Computed values

Within SevenNet-0 (machine-learned potential), orthorhombic La$_{4}$Au$_{3}$Li in Pmm2 (at the lattice parameters of La$_{4}$Au$_{3}$Zn) is found to have an incompressibility of 53 GPa.

trigonal TaSi$_{5}$CGe$_{5}$ in P3m1 was studied in PET-OMAD-S (machine-learned potential), where its incompressibility equals 84 GPa.

Within DFT (r2SCAN), monoclinic Sc$_{3}$Te$_{2}$Se$_{2}$ in C2/m is found to have an incompressibility of 54 GPa.

Rb2NbBr6 in Fm-3m was studied in PET-MAD-S 1.6 (machine-learned potential), where its incompressibility equals 14 GPa.

monoclinic FrAgCu$_{2}$S$_{2}$ in C2/m was studied in DFT (PBEsol), where its incompressibility equals 17 GPa.

tetragonal Zr$_{2}$SiGeO$_{8}$ in I$\bar{4}$m2 was studied in SevenNet-l3i5+D3(BJ) (machine-learned potential), where its incompressibility equals 207 GPa.

B2 NiTi was studied in MACE-MPA-0 (machine-learned potential), where its incompressibility equals 139 GPa. In the lab, it shows a bulk modulus of 140 GPa (B2).

trigonal Zr$_{6}$N$_{6}$TeS$_{2}$ in P$\bar{3}$1m was studied in PET-MAD-S 1.6 (machine-learned potential), where its incompressibility equals 146 GPa.

Within PET-OMat-S (machine-learned potential), orthorhombic Zr$_{2}$MoGe$_{2}$Si$_{4}$ in C222 is found to have an incompressibility of 132 GPa.

tetragonal ScPt$_{6}$Zn in P4/mmm was studied in DFT (PBEsol), where its incompressibility equals 236 GPa.

Within DFT (LDA), cubic NiAl$_{2}$ in Fm$\bar{3}$m (at the lattice parameters of PdAl$_{2}$) is found to have an incompressibility of 66 GPa.

orthorhombic ZrCo$_{5}$ in Cmmm was studied in EAM (force field), where its incompressibility equals 171 GPa.

Within DFT (r2SCAN), rhombohedral Ti$_{2}$ScN in R$\bar{3}$m (at the lattice parameters of Ti$_{2}$GaN) is found to have an incompressibility of 190 GPa.

Within PET-OMAD-S (machine-learned potential), Ca2Ir2In in Immm is found to have an incompressibility of 88 GPa.

trigonal Rh$_{2}$Ga$_{2}$Sn in P$\bar{3}$m1 was studied in DFT (r2SCAN), where its incompressibility equals 142 GPa.

Sc5SeS4 in R-3m was studied in DFT (PBEsol), where its incompressibility equals 106 GPa.